With ωB97M-V//ωB97X-D3(BJ), we obtain for gaseous Ti(NEtMe) (name: (ethylmethylamido)titanium) (remark: a ground state's spin is unsure) a Ti 4s character of the vertically ionized orbital of 81 %, a Ti 3d character of the vertically ionized orbital of 10 %, an ionized-orbital character not attributable to occupied free-atom shells (vertical ionization) of 8 % and an RMS radius of the orbital vacated by vertical ionization of 2.0 Å.